SevenNet-l3i5 (machine-learned potential) gives a Ca₂GeS₄(001) slab (Fddd) (7.5 Å thick film) a surface energy of 0.35 J m⁻².

SCAN+rVV10 predicts that the (100) surface of CsRb4Br5 (Immm) (9.8 Å film) (remark: doubtful: it includes the strain energy of another functional's geometry) has a surface energy of 0.26 J m⁻².

mBEEF predicts that the (112̄0) surface of PtAg₃ intermetallic (R3̄m) (8.4 Å thick film) (remark: doubtful: it includes the strain energy of another functional's geometry) has a surface energy of 1.04 J m⁻².

HISS gives a RbSbTe₂(112̄0) slab (R3m) (6.7 Å thick film) (remark: doubtful: it includes the strain energy of another functional's geometry) a surface energy of 0.27 J m⁻².

HISS gives an Al₂NP(110) slab (Pmc2₁) (6.0 Å thick film) (remark: doubtful: it includes the strain energy of another functional's geometry) a surface energy of 0.96 J m⁻².

DFT-PBEsol predicts that a CuBiSF₂(100) slab (Cmcm) (5.8 Å thick film) has a surface energy of 0.48 J m⁻².

DFT-PBEsol predicts that the (110) surface of ZrPtZn2 (F-43m) (6.7 Å film) has a surface energy of 1.60 J m⁻².

SevenNet-0 (machine-learned potential) predicts that the (110) surface of NaAuC2 (P4/mmm) (7.9 Å film) has a surface energy of 0.14 J m⁻².

DFT (r2SCAN) gives an ordered CoGa₀.₂Al₀.₈(110) slab (P4/mmm) (8.0 Å thick film) a surface energy of 2.29 J m⁻².

optB88-vdW predicts that an ordered Cs₀.₂Rb₀.₈I(001) slab (Immm) (13.0 Å thick film) (remark: doubtful: it includes the strain energy of another functional's geometry) has a surface energy of 0.26 J m⁻².

DFT (r2SCAN) predicts that an A15 chromium metal(001) slab (8.4 Å thick film) has a surface energy of 3.82 J m⁻². When Cr (bcc, Im-3m) is measured, the mean surface energy is 2.2 J/m².

PET-MAD-S 1.6 (machine-learned potential) gives the (110) surface of La₅Ag₄Cu intermetallic (P4/mmm) (5.2 Å thick film) a surface energy of 0.78 J m⁻².

PET-OMat-S (machine-learned potential) gives the (100) surface of MgLa2 (Cmcm) (7.6 Å film) a surface energy of 0.70 J m⁻².

PET-OMAD-S (machine-learned potential) predicts that the (110) surface of Ag₇Cu₃ intermetallic (P4mm) (4.0 Å thick film) has a surface energy of 1.28 J m⁻².

AM05 gives a La₃NPSb(001) slab (P2₁/m) (9.2 Å thick film) (remark: doubtful: it includes the strain energy of another functional's geometry) a surface energy of 0.69 J m⁻².

DFT-PBEsol predicts that the (101̄0) surface of Sc₂PdGa₃ intermetallic (P6₃/mmc) (13.7 Å thick film) has a surface energy of 1.33 J m⁻².

HSE12s gives an ordered Sr₁.₅Ca₀.₅Zn(110) slab (P4/mmm) (5.5 Å thick film) (remark: doubtful: it includes the strain energy of another functional's geometry) a surface energy of 0.44 J m⁻².

r²SCAN+D3(BJ) gives the (11-20) surface of HfTaCN (P3m1) (4.6 Å film) a surface energy of 3.60 J m⁻².

HSE12 predicts that an InAl₂BAs₄(112̄0) slab (R3m) (7.9 Å thick film) (remark: doubtful: it includes the strain energy of another functional's geometry) has a surface energy of 0.47 J m⁻².

optB88-vdW gives the (112̄0) surface of KIrS₂ (potassium iridium sulfide) (P3̄m1) (14.7 Å thick film) (remark: doubtful: it includes the strain energy of another functional's geometry) a surface energy of 1.06 J m⁻².

r²SCAN+rVV10 gives the (100) surface of ZrMo4 (I4/m) (14.3 Å film) a surface energy of 3.00 J m⁻².

DFT-PBEsol predicts that the (100) surface of Au₆Sn₃Bi intermetallic (Cmc2₁) (9.3 Å thick film) has a surface energy of 0.50 J m⁻².

r²SCAN+rVV10 gives the (110) surface of V₃Ru₂ intermetallic (P4/mmm) (4.2 Å thick film) a surface energy of 3.00 J m⁻².

PET-OMat-S (machine-learned potential) gives the (110) surface of Cs2LiFeCl6 (Fm-3m) (10.6 Å film) (remark: not the ground state) a surface energy of 0.12 J m⁻².